First-principles data

PBEsol+SOC run on AgAl2Ti in I-4m2, #119 finished: formation energy = -0.19 eV per atom
OFR2 run on La4Sr in I4/mmm, #139 (remark: doubtful: it includes the strain energy of another functional's geometry) finished: formation energy = 0.06 eV per atom